Calculated properties

- wurtzite GaN with La on 16.7% of the cation sites, (0001) film at 0% biaxial strain, one quasi-random Ga40La8N48 cell: LDA (remark: not checked against measurements) piezoelectrically stiffened longitudinal sound velocity along the c axis 6.79 km/s